Calculated properties

Σ13 (431)[-111] symmetric tilt grain boundary in rock-salt TiN / DFT (PBEsol) (remark: not checked against measurements) / W_sep 2.62 J m⁻²
Σ5 (210)[001] symmetric tilt grain boundary in bcc Nb / DFT (PBEsol) (remark: not checked against measurements) / W_sep 3.78 J m⁻²
the Σ21 (111) twist grain boundary in fluorite CoSi2 / RPBE (remark: not checked against measurements; may include another fault beside the boundary; a lower structure may exist) / W_sep 1.76 J m⁻²
Σ3 (110) twist grain boundary in L12 Al3Sc / DFT (PBEsol) (remark: not checked against measurements; the cut leaves faces that lie above the crystal's plain ones) / W_sep 2.40 J m⁻²
C11b MoSi2 (3 3 10)[1-10] symmetric tilt grain boundary / RPBE (remark: not checked against measurements) / W_sep 2.81 J m⁻²
(012) twin grain boundary in MnP-structure NiSi / r2SCAN meta-GGA (remark: not checked against measurements; the cut leaves faces that lie above the crystal's plain ones) / W_sep 2.96 J m⁻²
the Σ31 (651)[-111] symmetric tilt grain boundary in fcc Rh / DFT (PBEsol) (remark: not checked against measurements) / W_sep 4.30 J m⁻²
Σ43 (556)[1-10] symmetric tilt grain boundary in bcc Ta / r2SCAN meta-GGA (remark: not checked against measurements; a lower structure may exist; may depend on the cell's size) / W_sep 4.59 J m⁻²
Σ53 (6-41)[11-2] symmetric tilt grain boundary in bcc W / RPBE (remark: not checked against measurements) / W_sep 4.24 J m⁻²
Σ29 symmetric tilt GB with boundary plane (730) and rotation axis [001] in face-centred cubic Cu / DFT (PBEsol) (remark: not checked against measurements) / W_sep 2.93 J m⁻²
the fcc Ir(001) / 6.8 N atoms per nm² / fcc Ir(001) junction, listed from the bottom up, close-packed rows parallel / RPBE (remark: the same calculation in r2SCAN missed its lab check; an idealized interface) / smallest work of separation among the possible fracture planes 2.72 J m⁻²
CsCl-type NiAl(110)/6.9 B atoms per nm²/CsCl-type NiAl(110) junction, listed in order from bottom to top, close-packed rows aligned in plane / DFT (PBEsol) (remark: the same calculation in r2SCAN missed its lab check; an idealized interface; the parted faces rebuild; a lower structure may exist) / smallest work of separation among the possible fracture planes 3.45 J m⁻²
the Σ35 (513)[11-2] symmetric tilt grain boundary in fcc Al / DFT (PBEsol) (remark: not checked against measurements) / W_sep 1.85 J m⁻²
(0001) twin grain boundary in WC-structure MoP / r2SCAN meta-GGA (remark: not checked against measurements) / W_sep 5.77 J m⁻²
Σ13 (431)[-111] symmetric tilt grain boundary in diamond-cubic Ge / HSE06 hybrid DFT (remark: not checked against measurements) / W_sep 1.79 J m⁻²
Σ5 (001) twist grain boundary in CsCl-type RhAl / r2SCAN meta-GGA (remark: not checked against measurements) / W_sep 3.34 J m⁻²
the B20 CoSi(001) / 15.6 O atoms per nm² / B20 CoSi(001) junction, listed from the bottom up, close-packed rows parallel / DFT (PBEsol) (remark: the same calculation in r2SCAN missed its lab check; an idealized interface; the parted faces rebuild; a lower structure may exist) / smallest work of separation among the possible fracture planes 1.09 J m⁻²
(20-23)[1-210] symmetric tilt grain boundary in hcp Ru / r2SCAN meta-GGA (remark: not checked against measurements) / W_sep 4.91 J m⁻²
Mo (bcc) Sigma 19 (532)/[-111] symmetric tilt boundary / RPBE (remark: not checked against measurements) / W_sep 4.03 J m⁻²
symmetric Σ21 (541) [-111] tilt boundary in FCC Au / RPBE (remark: not checked against measurements; may depend on the cell's size) / W_sep 1.00 J m⁻²
Σ11 (77-1)/(-5-57)[1-10] asymmetric tilt grain boundary in rock-salt MgO / HSE06 hybrid DFT (remark: not checked against measurements) / W_sep 2.35 J m⁻²
Σ17(530)[001] STGB in bcc Fe / RPBE (remark: not checked against measurements) / W_sep 3.10 J m⁻²
Σ13 (510)[001] symmetric tilt grain boundary in fluorite NiSi2 / r2SCAN meta-GGA (remark: not checked against measurements; a lower structure may exist; the cut leaves faces that lie above the crystal's plain ones) / W_sep 2.45 J m⁻²
the coincidence interface of Al-terminated θ-CuAl2(001) with Ti(0001), matched at 3:15 surface cells, rotated by 15°, Ti strained by 0.1% and -3.6% / r2SCAN+rVV10 (remark: the same calculation in r2SCAN missed its lab check; an idealized interface; the partner is strained, as a thick film wouldn't be; the partner has distorted; the interface was relaxed in a higher electronic state; its electronic or magnetic state is unsure) / work of separation with each face keeping its interfacial atoms 3.67 J m⁻²